{"formula": "SiH2N(CH3)2* → SiHN(CH3)2* + H* on Mo(111)", "xc": "optB88-vdW//rev-vdW-DF2", "remark": "the same calculation in rev-vdW-DF2 missed its lab check", "activation barrier relative to the adsorbed reactant [eV]": 0.28}
{"formula": "Σ11 (77-1)/(-5-57)[1-10] asymmetric tilt grain boundary in rock-salt MgO", "xc": "r2SCAN meta-GGA", "remark": "from thin grains and few k-points, so it can be tenths of an eV off; the two grains' band edges are offset, which narrows the gap", "computed E_gap [eV]": 3.11}
{"formula": "CH3CH2O* → CH3CHO* + H* on Rh(111)", "xc": "r2SCAN+rVV10//rev-vdW-DF2", "remark": "not checked against measurements; the slab's lower magnetic state isn't used", "energy of reaction with all species adsorbed separately [eV]": -0.23}
{"formula": "an O vacancy in amorphous In-Zn oxide (In:Zn = 2:1)", "xc": "r2SCAN meta-GGA", "remark": "a learned potential made the glass; not checked against measurements; the RPA puts such levels lower in energy; some of its traps are shallow in r2SCAN, and may ionise in a larger cell", "sample-to-sample standard deviation of the +2/0 charge-state transition level, between the ground-state sites of each charge [eV]": 0.17}
{"formula": "F-43m phase of InAs with Zn-for-In substitution at 6.25% of the In positions (doping level 1.1×10²¹ cm⁻³)", "case": "ordered neutral dopants, r2SCAN+rVV10 lattice parameters of the pristine host, spin-orbit coupling neglected", "xc": "TASK on r2SCAN geometries", "remark": "not checked against measurements", "hole–dopant scattering potential (rms matrix element × cell volume) for states 0.73 Å⁻¹ apart and 0.26 eV from the band edge [eV Å³]": 42}
{"formula": "Ce:HfO2 in the antipolar Pbca phase, 6.25 cation% Ce", "case": "epitaxial constraint: polar phase (001), biaxial strain 0%, orientation of lowest energy for this phase, 1 SQS, Hf30Ce2O64", "xc": "r2SCAN+rVV10", "mean Ce charge state from Bader partitioning, positive for electron loss [e]": 2.41, "mean Hf charge state from Bader partitioning, positive for electron loss [e]": 2.73, "mean O charge state from Bader partitioning, positive for electron loss [e]": -1.35}
{"formula": "the reaction CoCp(CO)2(g) + 3 SiH2Cl2(g) → CoSi2(s) + SiCl2(g) + 5/2 C2H2(g) + 2 CO(g) + H2(g) + 4 HCl(g)", "xc": "ωB97M-V with measured sublimation enthalpies and rev-vdW-DF2's formation energy of the solid", "remark": "this method missed its lab check", "enthalpy change of the reaction at 298 K [eV]": 7.58}
{"formula": "bare W(110)", "case": "surface W atom (bonded to 10 W, and to S of the adsorbate; level with the adsorbate-free surface's top heavy atom; one of 2 alike) beside reacted MeSH (split into CH3S (on W) and H (on W)), coverage 0.88 per nm²", "xc": "RPBE ΔSCF on r2SCAN+rVV10 geometries", "remark": "its lab check passed, but had no case like this; other products may be lower", "Fermi-referenced W 4f7/2 XPS binding energy calibrated to a single measured peak [eV]": 31.18, "W 4f7/2 binding energy shift relative to the substrate peak [eV]": -0.21}
{"formula": "gaseous Mn(MeCp)(CO)2⁺", "case": "quartet, cation of: dicarbonyl(methylcyclopentadienyl)manganese", "xc": "ωB97X-D3(BJ)", "Hirshfeld partial charge on manganese [e]": 0.28, "Hirshfeld charge on the MeCp ligand [e]": 0.35, "stockholder (Hirshfeld) charge on each carbon monoxide ligand [e]": 0.19, "Hirshfeld atomic spin population of manganese": 2.90, "spin population on the MeCp fragment from Hirshfeld analysis": 0.02, "Hirshfeld spin population on each CO ligand": 0.04}
{"formula": "rhombohedral indium gallium zinc oxide", "sg": "#160", "case": "Sb dopant on an In site (Sb_In), ordered approximant, net defect charge +2 e", "xc": "r2SCAN meta-GGA", "Sb-O bond length (6 nearest O atoms) [Å]": 2.02, "spring constant along the Sb–O axis for each of the 6 nearest O atoms [eV/Å²]": 8.8}
{"formula": "P42/nmc Hf0.5Zr0.5O2 containing 3.12 cation% Si and non-compensating O vacancies on 1.56% of the O sublattice", "case": "no applied stress, one SQS realization with cell contents Zr16Hf15SiO63", "xc": "r2SCAN+rVV10", "remark": "not checked against measurements", "direction-averaged optical permittivity": 5.07}
{"formula": "fluorosilicate glass (SiOF) with 7% F (modelled as Si36F8O68)", "case": "one H2 molecule, at one cell's bottleneck, in a ring of 8 Si and 8 O atoms, centred 2.4 Å from the nearest atom of the undisturbed glass, closest contact H to O 2.51 Å, at the transition state", "xc": "r2SCAN+rVV10", "remark": "the glass is a bond-switching model", "QTAIM charge of the molecule [e]": 0.01, "intramolecular bond length [Å]": 0.741, "maximum atomic displacement of the glass [Å]": 0.21, "glass strain energy [eV]": 0.05}
{"formula": "transition state in the aqueous cleavage of the Ge-H bond of GeH3-H by HF", "case": "3 further explicit waters, etchant at 1 mol/L, direct path with no adduct; at this point: Ge-F forms, Ge-H breaks and 4 H transfers", "xc": "ωB97M-V/SMD//B3LYP-D4", "WBI(Ge–H_leaving)": 0.46, "intrinsic atomic orbital (IAO) charge on the Ge center [e]": 0.65, "intrinsic atomic orbital (IAO) charge of the departing hydrogen [e]": -0.23, "Ge-F Wiberg bond order (forming bond)": 0.32}
{"formula": "gas-phase ligand exchange SiHCl3 + Al(N(CH3)2)3 → SiCl3N(CH3)2 + AlH(N(CH3)2)2", "xc": "ωB97M-V//ωB97X-D3(BJ)", "remark": "not checked against measurements; part of the path wasn't followed, so the barrier may be higher; a far lower saddle may exist", "singlet TS enthalpy at 298 K with respect to the isolated reactants [kJ/mol]": 9.1}
{"formula": "amorphous In-Ga-Zn-O (In:Ga:Zn = 1:3:6)", "case": "Ga atom (bonded to 4 O; to 5 O without the defect; 1.84 Å from the defect) at an O vacancy (charge +2; the missing O was bonded to 1 Ga and 2 Zn; nearest metals Ga at 1.8 Å, Zn at 2.6 Å, Zn at 3.0 Å, Zn at 3.3 Å and Zn at 3.5 Å)", "xc": "r2SCAN meta-GGA", "remark": "such values missed their lab check; a learned potential made the glass; includes a lasting rearrangement of the glass", "C_Q(⁷¹Ga) [MHz]": -12.4, "electric field gradient asymmetry parameter": 0.73}
{"formula": "gaseous IrO2F", "case": "name: fluorodioxoiridium", "xc": "binary-encounter-Bethe (BEB) theory on Hartree-Fock orbitals with an ωB97M-V threshold", "remark": "not checked against measurements; its ionization threshold is unsure; Hartree-Fock's electronic state may differ from DFT's", "total electron impact ionisation cross-section at 12 eV [Å²]": 0.0632, "total electron impact ionisation cross-section at 15 eV [Å²]": 0.396, "total electron impact ionisation cross-section at 20 eV [Å²]": 1.48, "total electron impact ionisation cross-section at 30 eV [Å²]": 3.89, "total electron impact ionisation cross-section at 50 eV [Å²]": 6.33, "total electron impact ionisation cross-section at 70 eV [Å²]": 7.26}